First-principles data

vdW-DF3-opt2 predicts that La3P2Te [Immm, no. 71] has an atomic volume of 29.2 Å^3/atom. r²SCAN predicts that MgLa2TlN [P4/mmm, no. 123] (remark: without LO-TO splitting) has a highest phonon wavenumber at q = 0 (without LO–TO splitting) of 339 cm^-1. r²SCAN gives AlBAs2 [R3m, no. 160] (-3% strain applied along the [1-100] axis) an average strain perpendicular to the loading direction of 0.576 %. GGA-PBEsol predicts that MgHgBeS3 [Imm2, no. 44] has a hole eff. mass (directional harmonic avg.) of 0.457 m_e, a G_VRH of 23.00 GPa, a modulus of elasticity (Hill average) of 62.10 GPa, a Hill-averaged Poisson ratio of 0.350 and a longitudinal sound speed in the polycrystalline material of 4.703 km/s.